PBEsol gives Ge substituting for Si (9-fold site) in α-Ta5Si3 (I4/mcm) (16.7% Ge) a density of electronic states g(E) within roughly 0.4 eV on either side of the Fermi level of 0.379 states/eV per atom.
r²SCAN predicts that a N_C center in tetragonal Si₅C (I4̄m2) (1 in 5) has a density of electronic states g(E) within roughly 0.4 eV on either side of the Fermi level of 0.103 states/eV per atom.